Calculated properties

## low-density a-InGaZnO4 containing one V_O, ρ = 4.75 g cm⁻³, 168-atom cell, configuration 2
r2SCAN + transition-state theory results
remark: a learned potential made the glass; not checked against measurements
Ea of defect diffusion in charge state +2, 100–400 °C: 1.92 eV
log10 of the pre-exponential factor of the diffusion coefficient in cm²/s, q = +2, from 100 to 400 °C: -1.0

## an extra Tl atom in organosilicate glass (SiCOH) with two methyl groups to three Si, mean over cells' lowest sites
r2SCAN results
remark: not checked against measurements; the glass is a bond-switching model
ε(+/0) − Ev: 4.68 eV

## alpha-quartz silicon dioxide [P3_221], substitutional rhenium on the silicon site (Re_Si), under the most favourable growth conditions for the dopant, Δμ_Re = 0 eV and Δμ_Si = -4.13 eV relative to the elemental phases
r2SCAN with HSE06 band edges results
remark: an unsure finite-size correction; not checked against measurements
E_form at the VBM (q = +3): -1.87 eV
E_form at the VBM (q = +2): -1.90 eV
E_form at the VBM (q = -3): 23.71 eV

## bare TiN(100), reaction MoCl5 → MoCl4* + Cl* at a full inhibitor layer of 1-hexyne (bound by BuCCH → C6H9* + ½ H2; 5.6 per nm²), less one molecule per cell,, 1.78 nm² cell, gas at 10 Pa
transition-state theory on r2SCAN+rVV10 results
remark: not checked against measurements; from a constrained structure, not a true saddle; the adsorbed precursor is ionized, so this holds only at about one per cell; the inhibitors move aside, over an unknown barrier; the top may be a constrained point on the way into the layer; with estimated vibrations
Arrhenius activation energy Ea with the adsorbed state as initial state, T = 400 °C: 0.41 eV
lg(A/s⁻¹) for the forward reaction of the adsorbed reactant, T = 400 °C: 12.2
log10[k(400 °C)/s⁻¹] for the adsorbed precursor state reacting: 9.1

## the gas-phase protolysis CoCp(CO)2 + HI → CoI(CO)2 + CpH
ωB97M-V//ωB97X-D3(BJ) results
Eckart tunneling enhancement factor at 100 °C for the highest TS of the reaction on the triplet surface: 1
Eckart tunneling enhancement factor at 200 °C for the highest TS of the reaction on the triplet surface: 1
Eckart tunneling enhancement factor at 300 °C for the highest TS of the reaction on the triplet surface: 1
Eckart tunneling enhancement factor at 400 °C for the highest TS of the reaction on the triplet surface: 1

## gas-phase dissociative electron attachment e⁻ + SbCl2(SMe) → SbCl2 + SMe⁻
r2SCAN-D4//ωB97X-D3(BJ) results
remark: not checked against measurements
thermodynamic threshold (T = 0 K): 0.76 eV

## clean ruthenium (0001) surface, reaction [CH3S]* + HfCl4 → Cl* + [CH3S]HfCl3 at a full inhibitor layer of methanethiol (bound by MeSH → CH3S* + ½ H2; 6.3 per nm²), supercell area of 1.57 nm²
optB88-vdW//r2SCAN+rVV10 results
remark: not checked against measurements; the separated products may be too high
reaction energy from the separated reactants to the separated products: 1.27 eV

## 4H-SiC [P63mc], Ag on Si's site, on the 2b site with 4 C neighbours at a mean 1.89 Å
DD-RSH-CAM results
remark: less sure for a partly filled d or f shell
ε(+/0) − Ev: 0.47 eV
Ec − ε(+/0): 2.86 eV
ε(0/−) − Ev: 1.65 eV
Ec − ε(0/−): 1.69 eV
ε(−/2−) − Ev: 2.24 eV
Ec − ε(−/2−): 1.09 eV

## In- and Ta-codoped o-ZrO2 (Pca2₁), In at 12.5% and Ta at 12.5% of the cation sublattice, cell and ions relaxed to zero stress, single Zr24In4Ta4O64 SQS cell, single-domain state, 1 along the long axis, 3 along P measured from the fluorite phase
PBEsol results
remark: not checked against measurements
piezoelectric constant e33: -1.73 C/m2
piezoelectric constant e31: -2.37 C/m2
piezoelectric constant e32: -1.81 C/m2
piezoelectric constant e15: -0.35 C/m2
piezoelectric constant e24: 0.71 C/m2

## a-InGaZnO (In:Ga:Zn = 2:3:1), In atom (neighbours O at 2.06, 2.10, 2.20, 2.20, 2.45 and 2.48 Å; nearest metal Ga at 3.01 Å; 5.13 Å from the defect) at an O vacancy (charge +1; the missing O was bonded to 1 In and 2 Ga; nearest metals Ga at 1.8 Å, In at 2.3 Å, Ga at 2.6 Å, Ga at 3.4 Å and Ga at 3.8 Å)
LAK on r2SCAN geometries results
remark: a learned potential made the glass; this form is never the stable one in HSE06
site-projected s spin magnetisation (PAW sphere): 0.002 electrons
np↑ − np↓ within the atomic PAW sphere: 0.001 electrons
d-orbital spin population in the atom's PAW sphere: 0.001 electrons

## hydroxylated wurtzite-structure ZnO(0001) with 5.6 bridging OH per nm², following replacement of 1.8 OH per nm² with Br, cell area 1.08 nm²
rev-vdW-DF2//r2SCAN+rVV10 results
remark: a rebuilt layer, which a real surface needn't reach; the polar slab has an unscreened field
vacuum-level shift ΔE_vac from the unmodified surface, with the slab-interior potential as reference: 1.38 eV

## a-InGaZnO (In:Ga:Zn = 3:1:1), In atom (bonded to 5 O; 2.69 Å from the defect) at interstitial H (charge -1; as a hydroxyl; nearest metals Ga at 2.5 Å, In at 2.7 Å, In at 3.0 Å, In at 3.0 Å and In at 3.3 Å)
HSE06 on r2SCAN geometries results
remark: such values missed their lab check, which had only other elements; a learned potential made the glass; it may ionize in a larger cell; metals trap two of the electrons, and in HSE06 such forms are almost never as stable as charge +1; includes a lasting rearrangement of the glass
¹¹⁵In C_Q: -258 MHz

## H-saturated Si(100)-2×1 (two H per dimer, one on each Si), reaction Si-H* + AlMe2Cl → Si-AlMeCl* + CH4 (ligand exchange on a hydrogen-ended surface), simulation cell of area 1.18 nm²
transition-state theory on r2SCAN+rVV10 results
remark: not checked against measurements
base-10 logarithm of the forward reaction rate (s⁻¹ per vacant site) for the gaseous reactant at 1 Torr and 100 °C: -7.2
base-10 logarithm of the forward reaction rate (s⁻¹ per vacant site) for the gaseous reactant at 1 Torr and 200 °C: -5.6
base-10 logarithm of the forward reaction rate (s⁻¹ per vacant site) for the gaseous reactant at 1 Torr and 300 °C: -4.5
base-10 logarithm of the forward reaction rate (s⁻¹ per vacant site) for the gaseous reactant at 1 Torr and 400 °C: -3.8
log10 surface reaction rate constant (s⁻¹, from the adsorbed state, 100 °C): -2.7
log10 surface reaction rate constant (s⁻¹, from the adsorbed state, 200 °C): 0.4

## overall reaction IrF6(g) + (3/2) N2H4(g) = Ir(s) + (3/2) N2(g) + 6 HF(g)
rev-vdW-DF2 results
remark: this method missed its lab check, putting depositions too far uphill
ΔE_rxn (electronic): -6.31 eV
ΔG_rxn (200 °C, each gas at 1 bar): -10.02 eV
ΔG_rxn (300 °C, each gas at 1 bar): -10.71 eV
ΔG_rxn (400 °C, each gas at 1 bar): -11.42 eV

## tetragonal Zr2Al [I4/mcm], geometry optimized at the r²SCAN level
HSE06 + Boltzmann transport with a constant mean free path results
remark: not checked against measurements
transverse orbital magnetoresistance ratio averaged over three axes for field times mean free path of 100 T nm: 2.9 %
transverse orbital magnetoresistance ratio averaged over three axes for field times mean free path of 1000 T nm: 53 %
orbital contribution to the longitudinal magnetoresistance at Bλ = 100 T nm, averaged over x, y and z: 1.5 %
orbital contribution to the longitudinal magnetoresistance at Bλ = 1000 T nm, averaged over x, y and z: 20 %

## hydrogen transfer from adsorbed Ta(NH3)I4 to the N-terminated ε-TaN(10-11) surface to form adsorbed Ta(NH2)I4
harmonic transition-state theory on RPBE//rev-vdW-DF2 results
remark: only an estimate, as no saddle converged; further bonds break past the saddle
log10 of the rate constant of the forward reaction in s⁻¹ at 200 °C: 5.2
log10 of the rate constant of the forward reaction in s⁻¹ at 300 °C: 6.5
log10 of the rate constant of the forward reaction in s⁻¹ at 400 °C: 7.5
log10 of the reverse rate coefficient in s⁻¹ per surface site at 300 °C, for unit coverages of the reacting species: -3.2

## Br-loss channel forming SiClBr2⁻ in DEA to gaseous SiClBr3
PBE0-D3(BJ)//ωB97X-D3(BJ) results
remark: not checked against measurements
thermodynamic threshold (T = 0 K): 0.80 eV

## sapphire (aluminium oxide), fluorine–hydrogen defect pair (F_O–H_i), charge 0, atom: F with 3 Al at 1.76 to 2.16 Å and 1 O at 2.25 Å, part of the defect
r2SCAN results
F Bader charge q (ground state): -0.93 e

## the gas-phase dissociative electron attachment e⁻ + Sb(vinyl) → Sb⁻ + C2H3
ωB97M-V//ωB97X-D3(BJ) results
remark: not checked against measurements
thermodynamic threshold (T = 0 K): 1.44 eV

## fluorinated m-ZrO2(-111), F areal density 18.0 × 10¹⁴ cm⁻², reaction Zr* + 4 F* + H(Me2amd)(g) → Zr vacancy + ZrF3(Me2amd)(g) + HF(g) (Me2amd = N,N'-dimethylacetamidinate) at a top Zr atom (originally bonded to already come out onto the surface, 6.4 Å from its site, and has 6 F), restructured surface, 1.33 nm² supercell
r2SCAN+rVV10 results
remark: this method missed its lab check on which materials etch; the surface has many rebuilt forms, and lower ones may exist; the surface is metastable, as it has a lower form
overall reaction energy per removed atom: 2.83 eV

## a free-standing (001) film of 5 cation layers cut from tetragonal (P42/nmc) HfO2, indexed on a 3.6 × 3.6 × 5.2 Å cell, bare
PBEsol on r2SCAN+rVV10 geometries results
remark: not checked against measurements
ΔE_bulk of the parent phase relative to the m-phase (P21/c): 134.8 meV per cation

## clean tungsten (110) surface, reaction WCl5 → WCl4* + Cl* at a full inhibitor layer of bis(dimethylamino)dimethylsilane (bound by SiMe2(NMe2)2 → SiC4H12N* + C2H6N*; 1.3 per nm²), 10 Pa gas pressure, 1.48 nm² cell
transition-state theory on r2SCAN+rVV10 results
remark: not checked against measurements; from a constrained structure, not a true saddle; the rate leaves out the wait in a deeper state, so may be far too fast; the top may be a constrained point on the way into the layer; with estimated vibrations
log10 kr (reverse reaction, kr in s⁻¹) at 400 °C: -4.8
log10 of the reaction probability at 400 °C: 0.0

## the reaction CHCHCHC* → CHCHCH* + C* on Si-terminated tetragonal WSi2(112)
harmonic transition-state theory on optB88-vdW//rev-vdW-DF2 results
remark: the same calculation in rev-vdW-DF2 missed its lab check on barriers; the surface itself rearranges; the barrier may be too low, as DFT didn't follow the whole path; a much lower path may exist
log10 of the rate constant of the forward reaction in s⁻¹ at 200 °C: -3.2
log10 of the rate constant of the forward reaction in s⁻¹ at 300 °C: -0.4
log10 of the rate constant of the forward reaction in s⁻¹ at 400 °C: 1.6
log10 of the reverse rate coefficient in s⁻¹ per surface site at 300 °C, for unit coverages of the reacting species: 6.7

## process e⁻ + Pb(OH)2 → Pb(OH)⁻ + OH (DEA, gas phase)
ωB97M-V//ωB97X-D3(BJ) results
remark: not checked against measurements
thermodynamic threshold (T = 0 K): 2.64 eV